When the (010) CoCaTeO5 surface (C2/c, no. 15) (9.2 Å thick film) is calculated with HSE06, the mean distance to the nearest neighbour is 1.916 Å, the distance between the film's outermost nuclei is 7.995 Å and the shortest distance between two atoms is 1.741 Å.
We ran r²SCAN on the (110) AlZnMg3 surface (C2/m, no. 12) (8.4 Å thick film) and found that its mean distance to the nearest neighbour is 2.793 Å, its distance between the film's outermost nuclei is 8.295 Å and its shortest distance between two atoms is 2.694 Å.
We ran HSE06 on the (101) scheelite-type BiLiF4 surface (4.8 Å thick film) and found that its mean distance to the nearest neighbour is 1.933 Å, its distance between the film's outermost nuclei is 3.877 Å and its shortest distance between two atoms is 1.822 Å.
We ran r²SCAN on the (001) InZnSr3 surface (Cmcm, no. 63) (11.3 Å thick film) and found that its mean distance to the nearest neighbour is 3.310 Å, its distance between the film's outermost nuclei is 8.701 Å and its shortest distance between two atoms is 3.207 Å.
When the (110) surface of V2AgO6 (P-1) (9.9 Å film) is calculated with PBEsol, the mean distance to the nearest neighbour is 1.734 Å, the distance between the film's outermost nuclei is 9.116 Å and the shortest distance between two atoms is 1.653 Å.
When the (11-20) Sn6InCu3Au2 surface (R-3, no. 148) (7.5 Å thick film) is calculated with r²SCAN, the mean distance to the nearest neighbour is 2.634 Å, the distance between the film's outermost nuclei is 6.297 Å and the shortest distance between two atoms is 2.600 Å.
We ran r²SCAN on the (110) alpha-ZrSi surface (5.0 Å thick film) and found that its mean distance to the nearest neighbour is 2.557 Å, its distance between the film's outermost nuclei is 4.806 Å and its shortest distance between two atoms is 2.356 Å.
We ran PBEsol on a (001) film of In2Ag6Au3 (~10 Å thick, indexed on the ordered crystal's axes, outermost Ag replaced by Bi) and found that its mean distance to the nearest neighbour is 2.863 Å, its height between the outermost atoms is 9.672 Å and its distance from a replaced site to the nearest atom of the rest of the film is 2.943 Å.
When the (11-20) Au2InSb surface (P-6m2, no. 187) (4.3 Å thick film) is calculated with r²SCAN, the mean distance to the nearest neighbour is 2.748 Å, the distance between the film's outermost nuclei is 3.254 Å and the shortest distance between two atoms is 2.718 Å.
We ran PBEsol on the (0001) surface of AmCl3 (P63/m) (8.2 Å film) and found that its mean distance to the nearest neighbour is 2.686 Å, its distance between the film's outermost nuclei is 6.823 Å and its shortest distance between two atoms is 2.661 Å.
We ran r²SCAN on the (100) Pt7ZrGe2 surface (I4/mmm, no. 139) (8.0 Å thick film) and found that its mean distance to the nearest neighbour is 2.551 Å, its distance between the film's outermost nuclei is 6.377 Å and its shortest distance between two atoms is 2.473 Å.
When the (11-20) AlZnCu2Sc4 surface (R-3m, no. 166) (7.0 Å thick film) is calculated with r²SCAN, the mean distance to the nearest neighbour is 2.751 Å, the distance between the film's outermost nuclei is 5.228 Å and the shortest distance between two atoms is 2.614 Å.
When the (10-11) NiIr4 surface (R-3m, no. 166) (9.3 Å thick film) is calculated with r²SCAN, the mean distance to the nearest neighbour is 2.560 Å, the distance between the film's outermost nuclei is 8.407 Å and the shortest distance between two atoms is 2.513 Å.
When the (100) PdV surface (Pnma, no. 62) (4.6 Å thick film) is calculated with r²SCAN, the mean distance to the nearest neighbour is 2.258 Å, the distance between the film's outermost nuclei is 3.363 Å and the shortest distance between two atoms is 1.942 Å.
We ran PBEsol on the (100) Mn2PuSi2 surface (I4/mmm, no. 139) (5.7 Å thick film) (remark: doubtful) and found that its mean distance to the nearest neighbour is 2.424 Å, its distance between the film's outermost nuclei is 3.795 Å and its shortest distance between two atoms is 2.282 Å.
We ran r²SCAN on the (110) NbTiCN surface (I41md, no. 109) (4.6 Å thick film) and found that its mean distance to the nearest neighbour is 2.063 Å, its distance between the film's outermost nuclei is 3.158 Å and its shortest distance between two atoms is 2.000 Å.
We ran r²SCAN on the (100) Ru2SrSiP surface (I4mm, no. 107) (6.2 Å thick film) and found that its mean distance to the nearest neighbour is 2.489 Å, its distance between the film's outermost nuclei is 4.763 Å and its shortest distance between two atoms is 2.252 Å.
When the (100) GaPd2LaGe surface (P4/nmm, no. 129) (6.5 Å thick film) is calculated with r²SCAN, the mean distance to the nearest neighbour is 2.626 Å, the distance between the film's outermost nuclei is 4.383 Å and the shortest distance between two atoms is 2.424 Å.
When the (100) SnAg2LaGe surface (I4mm, no. 107) (6.6 Å thick film) is calculated with r²SCAN, the mean distance to the nearest neighbour is 2.740 Å, the distance between the film's outermost nuclei is 5.348 Å and the shortest distance between two atoms is 2.586 Å.
We ran r²SCAN on the (010) CoTiP surface (Pnma, no. 62) (7.0 Å thick film) and found that its mean distance to the nearest neighbour is 2.287 Å, its distance between the film's outermost nuclei is 5.525 Å and its shortest distance between two atoms is 2.132 Å.
We ran r²SCAN on the (100) GaMnGe surface (I4/mmm, no. 139) (7.8 Å thick film) and found that its mean distance to the nearest neighbour is 2.547 Å, its distance between the film's outermost nuclei is 6.571 Å and its shortest distance between two atoms is 2.483 Å.
We ran HSE06 on the (010) InCuSrSe3 surface (P21/m, no. 11) (10.1 Å thick film) and found that its mean distance to the nearest neighbour is 2.581 Å, its distance between the film's outermost nuclei is 10.57 Å and its shortest distance between two atoms is 2.368 Å.
When a (110) film of ZnTa8 (ca. 14 Å thick, outermost tantalum exchanged for titanium) is calculated with PBEsol, the mean distance to the nearest neighbour is 2.722 Å, the height between the outermost atoms is 11.02 Å and the distance from a replaced site to the nearest atom of the rest of the film is 2.673 Å.
We ran r²SCAN on the (001) surface of PdSnS (P213) (12.2 Å film) and found that its mean distance to the nearest neighbour is 2.437 Å, its distance between the film's outermost nuclei is 10.50 Å and its shortest distance between two atoms is 2.312 Å.